DFT results

[HSE06 on r2SCAN geometries] amorphous gallium-zinc oxide (1:2 Ga:Zn), Zn atom (bonded to 4 O; 3.70 Å from the defect) at an O vacancy with one H 2.1 Å away (charge +1; as H on metal; the missing O was bonded to 3 Ga; the metals nearest to the vacant site are Ga at 1.9 Å, Ga at 2.2 Å, Ga at 2.4 Å, Zn at 2.6 Å and Zn at 2.7 Å) (remark: such values missed their lab check; a learned potential made the glass): ⁶⁷Zn quadrupole coupling C_Q (eQV_zz/h) = 18.8 MHz
[r2SCAN molecular dynamics] Si0.5Ge0.5(100)-(2×1):H, one H per dimer atom, with an Cl areal density of 1.6 nm⁻² replacing H, recoil ejection of Cl from the surface, momentum imparted along the outward normal to the topmost atom, Cl, held to the surface by 1 Cl-Si bond, 1.22 nm² surface cell at 0 K (remark: not checked against measurements): threshold recoil energy = 4.89 eV, threshold recoil energy divided by the unrelaxed removal energy = 1.17
[rev-vdW-DF2] N adatoms on the stepped Ru(10-15) surface, 9.9 N/nm² adlayer (10 per cell), weakest-bound atom in its most stable position, in the presence of the other adatoms (remark: metastable, as a structure with two adatoms bonded lies lower): lowest of the three vibrational frequencies of N (host atoms fixed) = 458 cm^-1, middle of the three vibrational frequencies of N (host atoms fixed) = 526 cm^-1, largest of the three nitrogen vibration frequencies in the rigid-lattice approximation = 549 cm^-1
[r2SCAN+rVV10] SiH3(NiPr2) adsorbed on amorphous HfO2 (F: 6.7 nm⁻²), adsorbed without dissociation, 0.84/nm² (remark: one small patch, and a learned potential made the glass; the surface is metastable, as it has a lower form): surface deformation energy = 0.44 eV, adsorbate deformation energy = 0.48 eV, interaction energy of the deformed adsorbate and surface = -2.12 eV, Ec^nl contribution to E_ads = -0.75 eV
[r2SCAN+rVV10] uncovered Ge(100)-p(2×2) with buckled surface dimers, reaction SiCl4 → SiCl3* + Cl* (dissociative adsorption), periodic surface cell, 1.28 nm²: ΔE_ZPE of the intrinsic activation barrier (adsorbed state → TS) = -0.02 eV, zero-point correction to ETS, with the separated reactants as the zero of energy = -0.01 eV, ZPE correction to the adsorption energy of the unreacted adsorbed state = 0.01 eV, ΔZPE of reaction (separated reactants → product) = 0.01 eV
[DD-r2SCAN] rutile GeO2 [P42/mnm, no. 136], Ir_Ge, ground-state structure at each charge state q (remark: not checked against measurements): acceptor level (0/1-) above Ev = 3.43 eV, ∂(ε(0/-1) − E_VBM)/∂P = 13 meV/GPa, d(EC − ET)/dp, 0/-1 level = 39 meV/GPa
[GGA-PBEsol] P at the [1-10] Σ19 (331) symmetric tilt GB in fcc Cu, number of solute atoms per unit GB area = 0.9 nm⁻² (remark: the same calculation in r2SCAN missed its lab check): minimum segregation energy over all sites, relative to the most stable bulk Cu site (negative if bound) = -0.50 eV
[one-shot HSE06 on r2SCAN+rVV10 orbitals and geometries] a free-standing (101) film of 4 cation layers cut from polar orthorhombic (Pca21) Hf0.5Zr0.5O2, polar axis c, Hf and Zr in alternate planes, with 1 × (OH⁻ added on the positive face and H⁺ added on the negative face) per 37 Å² cell (remark: not checked against measurements; the bare film is only metastable; sensitive to the arrangement of H): Δ(E_vac − E_VBM) relative to the bare film (bulk VBM, mean of the two faces) = 0.08 eV
[GGA-PBEsol] B1 MgO, Ti_Mg, charge state +1, 1 unpaired electron (remark: sensitive to a small gap between the defect's levels): on-site force constant of Ti along the softest direction = 18.7 eV/Å², on-site force constant of Ti along the intermediate principal axis = 20.0 eV/Å², on-site IFC of Ti (stiffest axis) = 20.0 eV/Å²
[TASK on r2SCAN+rVV10 geometries] shorted metal-ferroelectric-metal structure of Pca2_1 Hf0.5Zr0.5O2(001) with Ti-terminated TiN(111) as top and bottom electrodes, 8 cation planes thick, ordered alloy, rock-salt TiN strained to the film, abrupt single-domain model, polarization relative to cubic fluorite, Nb in place of the metal of the electrode's first plane at the top interface, polarized toward the top interface (remark: the same calculation in HSE06 missed its lab check): electron Schottky barrier height with polarization pointing away from the interface = 1.27 eV, conduction-band offset from the electrode Fermi level (P toward the interface) = 2.16 eV, hole injection barrier at the electrode from which the polarization points away = 4.08 eV, hole barrier height for polarization directed toward the interface = 3.19 eV
[HSE] monoclinic ZrO2 [P21/c, no. 14], Cl_O–C_O complex, charge -2, spin 1/2, on the O site with 4 Zr at a mean 2.21 Å and the O site with 3 Zr at a mean 2.09 Å, about C1 symmetry, nucleus: Cl with 3 Zr at 2.41 to 2.64 Å, 2 O at 2.63 to 2.69 Å and 1 C at 2.72 Å, part of the defect, 2.41 Å from the atom with the most spin: ³⁵Cl NQCC = 11.5 MHz, asymmetry parameter of the electric-field-gradient (EFG) tensor = 0.63, spin density integrated over the atom's Voronoi cell = 0.015 electrons, PAW-sphere p spin population of the atom = -0.003 electrons, atomic d spin population ρd (PAW sphere) = 0.004 electrons
[harmonic transition-state theory on optB88-vdW//rev-vdW-DF2] CH3CHCHC(a) → CH2CHCHC(a) + H(a) on the Co(0001) facet (remark: the same calculation in rev-vdW-DF2 missed its lab check on barriers): base-10 logarithm of the forward reaction rate constant in s⁻¹ at 200 °C = 8.6, base-10 logarithm of the forward reaction rate constant in s⁻¹ at 300 °C = 9.3, base-10 logarithm of the forward reaction rate constant in s⁻¹ at 400 °C = 9.7, 300 °C reverse rate constant per site at unit coverages, log10(k/s⁻¹) = 7.0
[RPBE//r2SCAN+rVV10] NH2/NH-terminated β-Si3N4(0001) (6.0 and 6.0 nm⁻², respectively), etch step (*N)2SiF2 + HF(g) + H2O(g) → (*N)SiF3 + *NH + H2O(g) (HF breaking the Si-N back bond, with H2O as the proton's relay; once the site has reacted with 1 HF; the site also has a dative bond to *NH2), 1.50 nm^2 surface supercell (remark: not checked against measurements; other bonds change too): reaction energy ΔE = E(separated products) − E(separated reactants), best site found = -1.49 eV
[PBEsol ΔSCF on r2SCAN+rVV10 geometries] hydroxylated wurtzite ZnO(0001), with 5.6 bridging OH per nm², C atom (in C4H10Al; bonded to 2 H, C and Al; C-C 1.54 Å, C-Al 2.07 Å) of reacted AlEt3 (split into C4H10Al (on O) and C2H5 (on Zn)), coverage 0.92 per nm² (remark: its lab check passed, but had no case like this; the slab has an unscreened polarization field; the slab's own field lowers the top's lines by roughly 0.2 eV against the substrate's; other products may be lower): C 1s BE (vs. E_vac of the adsorbate-free surface, one-point calibration to experiment) = 287.26 eV
[rev-vdW-DF2] the transition state for diffusion of O into the Al/Ir-terminated IrAl(110) surface, the most weakly bound atom of an adsorbed layer of 5.9 O atoms/nm² (3 per cell), with the others left on the surface, between its most stable site on the surface and that up to 2.15 Å deep (remark: rough, as the saddle is mainly a motion of other atoms; the saddle leads to a state with another adatom moved): lower of the two O vibrational frequencies perpendicular to the path (host atoms fixed) = 439 cm^-1, ν⊥(O) (higher of two modes perpendicular to the path, fixed host) = 532 cm^-1
[HSE06 on r2SCAN+rVV10 geometries] zincblende ZnO with 12.5% In and 6.25% charge-compensating vacancies on the cation sublattice, fully relaxed, single Zn39In6O48 SQS (remark: not checked against measurements): energy difference from the wurtzite phase, E − E_wurtzite = 38.4 meV per formula unit
[LC-ωPBE-D3(BJ)/SMD//B3LYP-D4 with no outer waters] the aqueous conversion of [Ru(C10H12N2O8)(OH)]²⁻ (octahedral, doublet, ligand bound by 2 amine N and 3 carboxyl O) to [Ru(C10H12N2O8)(OH)(H2O)]²⁻ (octahedral, doublet, ligand bound by 2 amine N and 2 carboxyl O), balanced by liquid water; ligand, in any protonation state: ethylenediaminetetraacetate (remark: not checked against measurements): standard Gibbs energy difference (products − reactants) at 25 °C = 21.7 kJ mol⁻¹
[rev-vdW-DF2] bare anatase TiO2(101), ordered monolayer of the carboxylic acid C13H23F3O2 (R-COOH → RCOO* + H*, R = 12,12,12-trifluorododecyl, H* on a surface anion), 3.88 molecules per nm², 3 per cell (remark: this kind of calculation missed its lab check; such tilts were far too large; protons moved, so the layer isn't quite the equation's product): average tilt of the tails away from the perpendicular to the surface = 47.7 degrees
[HSE06 on r2SCAN geometries] amorphous gallium-zinc oxide (2:1 Ga:Zn), Ga atom (bonded to 5 O; to 4 O without the defect; 3.88 Å from the defect) at interstitial H (charge -1; as a hydroxyl; nearest metals Ga at 2.5 Å, Zn at 2.5 Å, Zn at 2.5 Å, Zn at 2.6 Å and Ga at 2.7 Å) (remark: such values missed their lab check; a learned potential made the glass; metals trap two of the electrons; includes a lasting rearrangement of the glass): ⁷¹Ga QCC (C_Q) = 20.6 MHz
[DD-RSH-CAM] ferroelectric LiNbO3 [R3c], interstitial Ti (remark: a lower state may be missing; less sure for a partly filled d or f shell; the guest may have taken a host atom's site; this method missed its lab check): triple donor level (3+/2+) below Ec = 0.86 eV
[DD-r2SCAN] ZB GaAs, H_i–V_As complex, overall spin moment 0 μB when the defect charge is +2, 1 μB when it is +1, metastable arrangement when it is +1 (remark: one charge is never the lowest (negative U); from an extrapolated curve; such barriers missed their lab check, and real ones can be far lower): classical hole trapping barrier from configuration-coordinate potential energy curves, defect charge +1 before capture = 0.02 eV
[rev-vdW-DF2] amorphous SiO2 surface with 4.1 OH groups per nm², band of the bend of OH bonded to Si (the highest in wavenumber of 3 such; one mode per cell) at the reacting site before the step O-H* + (O)2Hf(NEtMe)2* → (O)3Hf(NEtMe)* + HNEtMe (earlier: Hf(NEtMe)4 binds at O-H and loses NEtMe as HNEtMe, then the grafted group loses NEtMe as HNEtMe to another O-H), supercell cross-section 1.5 nm² (remark: such values missed their lab check in r2SCAN+rVV10; one small patch, and a learned potential made the glass): harmonic vibrational wavenumber ν̃ = 1126 cm^-1
[r²SCAN] amorphous gallium-zinc oxide (1:1 Ga:Zn), O atom (bonded to 2 Ga and 2 Zn; 3.78 Å from the defect) at an O vacancy (charge 0; the missing O was bonded to 2 Ga and 1 Zn; nearest metals Ga at 1.2 Å, Ga at 1.6 Å, Zn at 2.1 Å, Zn at 2.8 Å and Ga at 3.2 Å) (remark: not checked against measurements; a learned potential made the glass; with the core hole its sign may differ): O 1s binding energy shift in the initial-state approximation, relative to the O mean in the pristine film = 0.25 eV, initial-state oxygen 1s core-electron binding energy minus that of the same atom without the defect = -0.21 eV
[r²SCAN] F-43m InAs containing 5.6×10²⁰ cm⁻³ of Pb_In defects (3.12% of In sites), neutral dopants in a periodic supercell, lattice constants fixed at the undoped r2SCAN+rVV10 values, without SOC (remark: not checked against measurements; the doped cell's gap is inverted; its carriers are neither clearly free nor bound): theoretical bandgap shift upon doping, measured between the host-like band edges = -0.132 eV